| formula | symmetry | system | functional | result |
|---|---|---|---|---|
| Hg1 Se2 Sn1 | - | 2D form | PBE | mean NN distance 2.839 Å; vertical distance between the top and bottom atoms 3.240 Å; a-axis length 4.038 Å; cell length b 4.090 Å; avg. NN distance at the Hg site (3 neighbors) 2.875 Å |
| hexagonal N1 V1 | P-6m2 | in the TaN lattice | PBEsol | mean NN distance 2.218 Å; avg. NN distance at the V site (6 neighbors) 2.218 Å |